Compound & Space group & Functional & Remark & Highest zone-center phonon [cm⁻¹] \\
\hline
rhombohedral Bi$_4$CdIn$_4$S & R3m & DFT (PBEsol) & without LO-TO splitting & 272 \\